Simulation summary

KHTe2O6F2 [P1, no. 1]
functional: r2SCAN+rVV10
magnetization M: 0.00 μB per atom

YHf5Zr9O29Cl [P1, no. 1]
functional: SCAN
magnetization M: 0.00 μB per atom